| compound | space group | system | theory | remark | result | experiment |
|---|---|---|---|---|---|---|
| rhombohedral KLiTa2O6 | #146 | at 1.5 GPa | RPBE | - | calculated band gap 2.8 eV | - |
| orthorhombic TiVO4 | #65 | -2.4% biaxial strain parallel to (100), zero out-of-plane strain | DFT-PBEsol | - | mean NN distance 1.893 Å; minimum distance from V to its nearest neighbors 1.872 Å; maximum first-shell bond length around vanadium 1.919 Å | - |
| α-Zr | P63/mmc | +1.12% shear strain between [0001] and [1-100] | DFT-PBEsol | - | calculated band gap 0.0 eV | unstrained Zr (hexagonal, P63/mmc): band gap = 0 eV (a metal, no gap) |
| MnAsTe3 | C2/m | - | rev-vdW-DF2 | - | average DOS within approximately ±0.2 eV of the Fermi level 0.548 states/eV per atom; maximum site-projected spin moment 2.658 μB | - |
| PtZn | P63/mmc | on the lattice of PtSn | DFT-PBEsol | doubtful | average DOS within approximately ±0.2 eV of the Fermi level 0.362 states/eV per atom | - |
| monoclinic Ge3Zn5O8 | #6 | - | DFT-PBE | - | average electron effective mass 0.60 mₑ | - |
| cubic Cs2AgBiF6 | #225 | - | DFT-HSE06 | - | calculated band gap 4.2 eV | - |
| orthorhombic TiSiO4 | #65 | - | HSEsol | - | calculated band gap 2.5 eV | - |
| monoclinic Mg8Se2Te3S3 | #6 | - | DFT-PBE | - | atomic volume 28 Å³/atom | - |
| CuPt-ordered GaAlAs2 | R3m | -1.5% uniaxial strain along [1-100] | GFN1-xTB (tight binding) | - | atomic volume 23 Å³/atom | - |
| tetragonal CsRbCu2Hf2N4 | #121 | under biaxial strain of +0.5% in the (001) plane | DFT-PBE | - | unit-cell parameter a 5.380 Å; unit-cell edge length c 13.53 Å; density 6.434 g/cm^3; mean NN distance 2.298 Å; minimum distance from Cu to its nearest neighbors 2.094 Å; maximum first-shell bond length around copper 2.171 Å | - |
| FeRh2Ni | P-6m2 | on the lattice of FeCo2Ni | DFT-PBEsol | - | average DOS within approximately ±0.2 eV of the Fermi level 1.422 states/eV per atom; avg. Fermi velocity vF 2.923 10⁵ m/s; maximum site-projected spin moment 1.373 μB | - |